* BaOs4Sb12 in Im-3, no. 204, structure optimized with r2SCAN: r²SCAN + SOC + Boltzmann transport with a constant mean free path (remark: the same calculation in r2SCAN missed its lab check) apparent carrier density 1/(e·abs(⟨RH⟩)) at 295 K 1.97 ×10²² cm⁻³, ratio of Hall mobility to mean free path (in nm) at 295 K 0.812 cm²/Vs